DFT results

YZr3N4 (Pm-3m); r2SCAN; spectral position of the reflectivity minimum: 430 nm; reflectance R(λ_dip): 7 %
LaY2Cu3 (P4/mmm); r2SCAN; spectral position of the reflectivity minimum: 490 nm; reflectance R(λ_dip): 39 %
V5WRu4 (P4/mmm); r2SCAN; spectral position of the reflectivity minimum: 520 nm; reflectance R(λ_dip): 59 %
TmNiSi2 (Cmcm); r2SCAN; spectral position of the reflectivity minimum: 660 nm; reflectance R(λ_dip): 45 %
TaNbSe4 (C2/m); r²SCAN+rVV10; spectral position of the reflectivity minimum: 450 nm; reflectance R(λ_dip): 22 %
Mg2Rh (I4/mmm); r2SCAN; spectral position of the reflectivity minimum: 410 nm; reflectance R(λ_dip): 34 %
BaLa3Te4 (Cmmm); r²SCAN+rVV10; spectral position of the reflectivity minimum: 540 nm; reflectance R(λ_dip): 9 %
Y8CO4N3 (R-3m); r2SCAN; spectral position of the reflectivity minimum: 550 nm; reflectance R(λ_dip): 4 %
Zn3Ga (Pm-3m); r2SCAN; spectral position of the reflectivity minimum: 570 nm; reflectance R(λ_dip): 78 %
La3PtSe2 (Immm); r²SCAN+rVV10; spectral position of the reflectivity minimum: 500 nm; reflectance R(λ_dip): 19 %
Magnéli phase V5O9 (P-1); r²SCAN+U; spectral position of the reflectivity minimum: 520 nm; reflectance R(λ_dip): 13 %
Hf3Te4 (P63/m); r²SCAN+rVV10; spectral position of the reflectivity minimum: 650 nm; reflectance R(λ_dip): 29 %
YbAuSi (Imm2); r2SCAN; spectral position of the reflectivity minimum: 460 nm; reflectance R(λ_dip): 42 %
CuAuO2 (I4122); r2SCAN; spectral position of the reflectivity minimum: 700 nm; reflectance R(λ_dip): 12 %
Sr2Pt2In (Immm); r2SCAN; spectral position of the reflectivity minimum: 460 nm; reflectance R(λ_dip): 37 %
Mg2ZrIr2 (Cmmm); r2SCAN; spectral position of the reflectivity minimum: 430 nm; reflectance R(λ_dip): 44 %
CaW2Al4 (I4/mmm); r2SCAN; spectral position of the reflectivity minimum: 420 nm; reflectance R(λ_dip): 40 %
TmPtGa (Pnma); r2SCAN; spectral position of the reflectivity minimum: 440 nm; reflectance R(λ_dip): 40 %
BaPt4Sn12 (Im-3); r2SCAN; spectral position of the reflectivity minimum: 640 nm; reflectance R(λ_dip): 50 %
Dy3Cu4Si4 (Immm); r2SCAN; spectral position of the reflectivity minimum: 540 nm; reflectance R(λ_dip): 45 %
Hf2Ni2Ga (Cmmm); r2SCAN; spectral position of the reflectivity minimum: 460 nm; reflectance R(λ_dip): 45 %
SrMgGa (P4/nmm); r2SCAN; spectral position of the reflectivity minimum: 440 nm; reflectance R(λ_dip): 45 %
Y4RuRh (C2/c); r2SCAN; spectral position of the reflectivity minimum: 650 nm; reflectance R(λ_dip): 47 %
AgInSn2 (R3m); r2SCAN; spectral position of the reflectivity minimum: 490 nm; reflectance R(λ_dip): 68 %
ZnSn2Bi (R3m); r²SCAN+rVV10; spectral position of the reflectivity minimum: 500 nm; reflectance R(λ_dip): 68 %
La2NiAu3Al4 (P-4m2); r2SCAN; spectral position of the reflectivity minimum: 580 nm; reflectance R(λ_dip): 48 %
ScTa4C4 (I4/m); r2SCAN; spectral position of the reflectivity minimum: 580 nm; reflectance R(λ_dip): 49 %
VFe8 (I4/mmm); r2SCAN; spectral position of the reflectivity minimum: 400 nm; reflectance R(λ_dip): 52 %
Rh4Zn3Ga (P4/mmm); r2SCAN; spectral position of the reflectivity minimum: 610 nm; reflectance R(λ_dip): 47 %
SrYPt2 (Pmn21); r2SCAN; spectral position of the reflectivity minimum: 510 nm; reflectance R(λ_dip): 42 %
CaPd7Te2 (I4/mmm); r2SCAN; spectral position of the reflectivity minimum: 610 nm; reflectance R(λ_dip): 50 %
SrZnGa2Al (I-4m2); r2SCAN; spectral position of the reflectivity minimum: 440 nm; reflectance R(λ_dip): 53 %